Computed values

[CCSD(T)//PBE0-D3(BJ)] gas-phase reaction WOCl4(CO) → WOCl4 + CO: bond dissociation enthalpy at 298 K = 24.7 kJ/mol
[CCSD(T)//PBE0-D3(BJ)] the gas-phase reaction GaMe2(NEt2) → GaMe(NEt2) + Me (remark: not checked against measurements): bond dissociation enthalpy at 298 K = 324.6 kJ/mol
[PBE0-D3(BJ)] gas-phase reaction V(tBu)Cl3 → VCl3 + tBu: bond dissociation enthalpy at 298 K = 149.0 kJ/mol, reaction entropy at 298 K and 1 bar = 193 J/(mol K)
[PBE0-D3(BJ)] gas-phase reaction MoCl4(NMe2) → MoCl4 + NMe2 (remark: not checked against measurements): bond dissociation enthalpy at 298 K = 165.8 kJ/mol, reaction entropy at 298 K and 1 bar = 167 J/(mol K)
[PBE0-D3(BJ)] the gas-phase reaction GeCl3(OSiMe3) → GeCl3 + OSiMe3 (remark: not checked against measurements): bond dissociation enthalpy at 298 K = 410.9 kJ/mol, reaction entropy at 298 K and 1 bar = 188 J/(mol K)
[r2SCAN-D4//PBE0-D3(BJ)] gas-phase reaction Fe(MeCp)2 → Fe(MeCp) + MeCp (remark: not checked against measurements; a ground state's spin is unsure): bond dissociation enthalpy at 298 K = 447.9 kJ/mol
[r2SCAN-D4//PBE0-D3(BJ)] gas-phase reaction YCl3(NH3) → YCl3 + NH3 (remark: not checked against measurements): bond dissociation enthalpy at 298 K = 141.9 kJ/mol
[ωB97M-V//PBE0-D3(BJ)] the gas-phase reaction GaEt3(NMe3) → GaEt3 + NMe3 (remark: this method missed its lab check): bond dissociation enthalpy at 298 K = 84.8 kJ/mol, Gibbs energy of reaction at 298 K and 1 bar = 34 kJ/mol, Gibbs energy of reaction at 500 K and 1 bar = -1 kJ/mol, Gibbs energy of reaction at 700 K and 1 bar = -34 kJ/mol
[r2SCAN-D4//PBE0-D3(BJ)] gas-phase reaction SiCl2(AsH3) → SiCl2 + AsH3 (remark: not checked against measurements): bond dissociation enthalpy at 298 K = 26.9 kJ/mol
[ωB97M-V//PBE0-D3(BJ)] gas-phase reaction Ge(NMe2)3(OH) → Ge(NMe2)3 + OH (remark: not checked against measurements): bond dissociation enthalpy at 298 K = 428.3 kJ/mol, Gibbs energy of reaction at 298 K and 1 bar = 383 kJ/mol, Gibbs energy of reaction at 500 K and 1 bar = 352 kJ/mol, Gibbs energy of reaction at 700 K and 1 bar = 321 kJ/mol
[PBE0-D3(BJ)] the gas-phase reaction SnCl3(OCH2CF3) → SnCl3 + OCH2CF3 (remark: not checked against measurements): bond dissociation enthalpy at 298 K = 284.6 kJ/mol, reaction entropy at 298 K and 1 bar = 190 J/(mol K)
[CCSD(T)//PBE0-D3(BJ)] gas-phase reaction CBr2 → CBr + Br: bond dissociation enthalpy at 298 K = 258.2 kJ/mol